Within rev-vdW-DF2, the band of the scissor of AsH2 bonded to Ge (one mode per cell) at the reacting site after the step AsH3(g) → AsH2* + H* (at two bonded surface atoms (bare Ge and bare Ge)) on otherwise H-passivated (110) surface of Ge (1.4 nm² surface cell) (remark: the product may have lower forms) is found to have a harmonic wavenumber of 941 cm-1. Within PBE0-D3(BJ), the gas-phase reaction HfCl4(NH3) → HfCl4 + NH3 (remark: not checked against measurements) is found to have a bond dissociation enthalpy at 298 K of 93.2 kJ/mol and a reaction entropy at 298 K and 1 bar of 133 J/(mol K). one B atom replacing one Sc atom 4.8 Å under the Sc-terminated (010) face of ScSi (axes c < a < b, B relaxes off the site) was studied in rev-vdW-DF2 (remark: this method missed its lab check on pure metals; run without spin, though it may be magnetic), where its substitution energy (B taken from gaseous BH3 minus 3/2 H2, Sc returned to solid Sc) equals 2.96 eV. the gas-phase dissociation BMe2(SiCl3)⁻ → BMe2⁻ + SiCl3 was studied in ωB97M-V//ωB97X-D3(BJ) (remark: not checked against measurements), where its dissociation energy at 0 K equals 4.84 eV.